Computed values

When tetragonal CdCuZn2 intermetallic in #123 is calculated with HSE (remark: doubtful: it includes the strain energy of another functional's geometry), the formation energy is 0.0 eV/atom. We ran r2SCAN+D3(BJ) on LaHTe2 in P21/m and found that its formation energy is -1.1 eV/atom. We ran PET-OMat-S (machine-learned potential) on tetragonal zirconium tantalum tungsten germanide ZrTaW2Ge2 in #99 and found that its formation energy is -0.2 eV/atom. When InAl5N4P2 in R3 is calculated with TM, the formation energy is -0.7 eV/atom. We ran SevenNet-l3i5 (machine-learned potential) on triclinic GaKGeSeS3 in #1 and found that its formation energy is -0.7 eV/atom. We ran GGA-PBEsol on rhombohedral gallium aluminum antimonide GaAlSb2 in #160 and found that its formation energy is -0.1 eV/atom. We ran PET-OMat-S (machine-learned potential) on Ti3Mn in Immm and found that its formation energy is -0.2 eV/atom. When trigonal Mg6Se5O in #157 is calculated with GGA-PBEsol, the formation energy is -1.4 eV/atom.